LAK ΔSCF on r²SCAN geometries predicts that an O atom (neighbours Zn at 1.83 Å (which has 3 O), Ga at 1.88 Å (4 O), In at 2.08 Å (4 O); 3.21 Å from the defect) at an O vacancy (charge +2; the missing O was bonded to 2 In and 1 Zn; nearest metals Zn at 2.4 Å, Zn at 2.8 Å, In at 2.9 Å, Ga at 3.9 Å and Zn at 4.0 Å) in reduced-density amorphous InGaZnO₄ (ρ = 4.75 g cm⁻³) (remark: not checked against measurements; a learned potential made the glass; includes a lasting rearrangement of the glass; without the cell's charged background, about 0.2 eV higher per unit of positive charge) has a core-level O 1s binding-energy shift (relative to its element's mean in the defect-free film) of 0.54 eV.
HSE06 ΔSCF on r²SCAN geometries gives an O atom (neighbours Zn at 1.95 Å (which has 4 O), In at 2.11 Å (5 O), In at 2.16 Å (6 O), In at 2.24 Å (6 O)) in amorphous indium gallium zinc oxide with an atomic ratio of In:Ga:Zn = 2:2:1 (undefected host, quenched structure no. 3) (remark: not checked against measurements; a learned potential made the glass) a core-level O 1s binding-energy shift (relative to its element's mean in the defect-free film) of 0.20 eV.
PBEsol ΔSCF on HSE06 geometries gives an O atom (bonded to 2 Ga at 1.83 to 1.84 Å and 1 In at 2.25 Å; 2.9 Å from the defect's centre; 5.0 Å into the amorphous InGa3Zn2O8 from the interface) at an O vacancy (charge 0; 2.5 Å into the amorphous InGa3Zn2O8 from the interface) in a stack of a-HfO₂-coated a-InGa₃Zn₂O₈ (remark: atoms' shifts narrowly missed their lab check; one small model of the interface) a core-level O 1s binding-energy shift (relative to the same atom without the defect) of 0.09 eV, an initial-state part of the O 1s shift (relative to the same atom without the defect) of 0.16 eV and a final-state (screening) part of the O 1s shift (relative to the same atom without the defect) of -0.07 eV.
LAK ΔSCF on r²SCAN geometries gives an O atom (bonded to 2 Si at 1.61 Å with an angle of 144°; 5.1 Å into the amorphous SiO2 from the electrode's outer plane) in a stack of pair of Pt(111) electrodes separated by amorphous SiO₂ (remark: atoms' shifts narrowly missed their lab check; one small model of the interface; the stack has a lower, rebuilt form; the shift's zero is unsure by a few tenths of an eV) a core-level O 1s binding-energy shift (relative to the mean line 3 to 5.5 Å from the metal in the amorphous SiO2) of 0.18 eV.
r²SCAN ΔSCF on HSE06 geometries gives an O atom (bonded to 1 H at 0.98 Å, 1 Zn at 1.99 Å and 1 In at 2.15 Å; bonded to the added H; 1.5 Å into the amorphous In3GaZn2O8 from the interface) at an O vacancy with added 2 H (charge +4; 2.0 Å into the amorphous In3GaZn2O8 from the interface) in a stack of a-Al₂O₃-coated a-In₃GaZn₂O₈ (remark: atoms' shifts narrowly missed their lab check; one small model of the interface; includes a wider rearrangement of the stack; the passivant doesn't stay bonded at the defect) a core-level O 1s binding-energy shift (relative to the same atom without the defect) of 2.61 eV.
PBEsol ΔSCF on HSE06 geometries gives an O atom (bonded to 2 Si at 1.62 to 1.65 Å with an angle of 149°; 1.6 Å from the defect's centre; 0.3 Å into the Si from the interface) at a regular Si-Si bond with added 2 F (charge 0; 0.6 Å into the Si from the interface) in a stack of (001)Si/SiO₂ structure (model no. 3) (remark: atoms' shifts narrowly missed their lab check; one small model of the interface; atoms move off their sites; includes this model's interface dipole) a core-level O 1s binding-energy shift (relative to the mean line inside the amorphous SiO2 without the defect) of -0.81 eV, an initial-state part of the O 1s shift (relative to the mean line inside the amorphous SiO2 without the defect) of 0.31 eV and a final-state (screening) part of the O 1s shift (relative to the mean line inside the amorphous SiO2 without the defect) of -1.12 eV.
HSE06 ΔSCF on r²SCAN geometries predicts that an O atom (of a hydroxyl; neighbours In at 2.11 Å (which has 5 O), In at 2.15 Å (5 O); H at 0.990 Å; 0.99 Å from the defect) at interstitial H (charge +1; as a hydroxyl; nearest metals In at 2.6 Å, In at 2.6 Å, In at 2.7 Å, In at 3.2 Å and In at 3.5 Å) in amorphous In-Ga-Zn oxide (In:Ga:Zn = 4:1:1) (remark: a learned potential made the glass; the structure isn't a minimum in HSE06; without the cell's charged background, about 0.2 eV higher per unit of positive charge) has a core-level O 1s binding-energy shift (relative to its element's mean in the defect-free film) of 1.09 eV.
LAK ΔSCF on r²SCAN geometries predicts that an O atom (neighbours In at 2.08 Å (which has 5 O), In at 2.17 Å (5 O), In at 2.20 Å (6 O), In at 2.43 Å (6 O); 2.42 Å from the defect) at interstitial H (charge -1; as H on metal; nearest metals In at 1.8 Å, In at 1.9 Å, Ga at 2.8 Å, Ga at 3.0 Å and Ga at 3.7 Å) in amorphous In-Ga oxide (In:Ga = 3:1) (remark: not checked against measurements; a learned potential made the glass; usually not the lowest form at this charge; without the cell's charged background, about 0.2 eV higher per unit of positive charge) has a core-level O 1s binding-energy shift (relative to its element's mean in the defect-free film) of -0.58 eV.
r²SCAN ΔSCF predicts that an O atom (neighbours Zn at 2.02 Å (which has 4 O), In at 2.06 Å (5 O), In at 2.16 Å (4 O), In at 2.24 Å (6 O)) in amorphous In-Zn oxide (In:Zn = 2:1) (defect-free, quenched sample 1) (remark: not checked against measurements; a learned potential made the glass) has a core-level O 1s binding-energy shift (relative to its element's mean in the defect-free film) of 0.01 eV.
r²SCAN ΔSCF on r²SCAN+rVV10 geometries predicts that an O atom (in ClMoO2; bonded to Mo) of the adsorbed product of the step MoO2Cl2 → MoO2Cl* + Cl* on Ru(0001), with a quarter layer of O in hcp hollows (2×2) (coverage 0.99 per nm²) (remark: not checked against measurements; the product may have lower forms) has a core-level O 1s binding-energy shift (relative to O bonded to Mo in gaseous MoO2Cl2, after adding the adsorbate-free surface's work function) of -3.53 eV, an initial-state part of the O 1s shift (relative to O bonded to Mo in gaseous MoO2Cl2, after adding the adsorbate-free surface's work function) of -0.68 eV and a final-state (screening) part of the O 1s shift (relative to O bonded to Mo in gaseous MoO2Cl2, after adding the adsorbate-free surface's work function) of -2.85 eV.
r²SCAN ΔSCF on HSE06 geometries predicts that an O atom (bonded to 4 Hf at 2.11 to 2.39 Å; 2.6 Å into the amorphous HfO2 from the interface) in a stack of amorphous SiO₂ with an amorphous HfO₂ overlayer (model #2) (remark: atoms' shifts narrowly missed their lab check; one small model of the interface) has a core-level O 1s binding-energy shift (relative to the mean line inside the amorphous HfO2) of 0.08 eV.
r²SCAN ΔSCF predicts that an O atom (neighbours Ga at 1.90 Å (which has 4 O), Ga at 2.04 Å (5 O), Zn at 2.05 Å (4 O); 2.38 Å from the defect) at an O vacancy (charge +2; the missing O was bonded to 2 In, 1 Ga and 1 Zn; nearest metals In at 2.1 Å, Ga at 2.2 Å, Zn at 2.5 Å, Zn at 3.6 Å and In at 3.6 Å) in amorphous indium gallium zinc oxide with an atomic ratio of In:Ga:Zn = 1:3:2 (remark: not checked against measurements; a learned potential made the glass; without the cell's charged background, about 0.2 eV higher per unit of positive charge) has a core-level O 1s binding-energy shift (relative to its element's mean in the defect-free film) of 0.14 eV.